[HSE06 on r2SCAN geometries] amorphous InGaZnO4, Zn atom (bonded to 4 O; 3.11 Å from the defect) at an O vacancy holding one H (charge +1; as H on metal; the missing O was bonded to 1 In and 2 Ga; nearest metals Ga at 1.9 Å, Ga at 2.1 Å, In at 2.3 Å, Zn at 2.8 Å and Zn at 3.1 Å) (remark: such values missed their lab check; a learned potential made the glass; includes a lasting rearrangement of the glass): ⁶⁷Zn quadrupole coupling C_Q (eQV_zz/h) = -27.0 MHz